Computed values

cubic Ir1 Ni1 O6 Ra2 (Fm-3m, #225), Au at the Ni position, sublattice concentration 1/4 | SCAN0 (remark: doubtful: the moment doesn't fit the electron count, so bands are partly filled on this k-mesh) | calculated ε(lowest unoccupied) − ε(highest occupied) 0.000 eV | net spin magnetisation per cell 18.25 Bohr magnetons | max. atomic spin moment m_s 1.811 Bohr magnetons
tetragonal Mo1 Rh1(1 1 0) (P4/mmm, #123), t_film = 9.6 Å | HSE (remark: doubtful: it includes the strain energy of another functional's geometry) | E_surf 3.19 J/m2
monoclinic Mn1 V10 (C2/m, #12) | r²SCAN | closest atom–atom distance 2.488 Å
Zr4SnC2Sb (P-6m2), (11-20) surface, 6.7 Å film | MS0 | electronic DOS in a window of about ±0.2 eV centered on the Fermi energy 0.565 states/eV per atom
tetragonal Ir3 Mo1 Ti4 (I4/mmm, #139) | PET-OMAD-S (machine-learned potential) | shear modulus (VRH average) 83.40 GPa | aggregate Young's modulus Y (VRH) 221.4 GPa | elastic stiffness c11 334.4 GPa | elastic stiffness c12 141.7 GPa | elastic stiffness c13 161.3 GPa | elastic stiffness c33 327.3 GPa
L21 VFe2Ga, Zn at the Ga position, sublattice concentration 1/8 | GGA-PBEsol | electronic DOS in a window of about ±0.4 eV centered on the Fermi energy 0.493 states/eV per atom
Y5Ag2In (I4/mcm), neutral In vacancy, 32-atom cell | HSE | electronic DOS in a window of about ±0.4 eV centered on the Fermi energy 0.893 states/eV per atom
Ba3CaMg (Cmcm), neutral Ba-on-Ca antisite, 30-atom cell | r²SCAN | avg. 1NN radial relaxation around the defect (+ outward, − inward) 0.092 Å | maximum host-atom displacement 0.146 Å
tetragonal Al3 Cu4 W1(1 1 0) (P4/mmm, #123), t_film = 3.9 Å | HSEsol (remark: doubtful: it includes the strain energy of another functional's geometry) | E_surf 1.48 J/m2
hexagonal Au1 Ba1 Cu1 (P-6m2, #187), Ag at the Au position, sublattice concentration 1/8 | GGA-PBEsol (remark: doubtful) | electronic DOS in a window of about ±0.4 eV centered on the Fermi energy 0.410 states/eV per atom
monoclinic Nb3 O10 V1 (Pm, #6) | MS1 (remark: doubtful) | hole conductivity effective mass (directional harmonic mean) 2.942 mₑ
Mg2ScNbO6 (R3), P substituting for O (site 1 of 2), 1 in 24 | AM05 (remark: doubtful: it includes the strain energy of another functional's geometry) | substitution energy E_sub 7.78 eV